Calculated properties

Task: estimate the r²SCAN result for Hg4In3 (space group P-1).
Answer: formation energy -0.01 eV/atom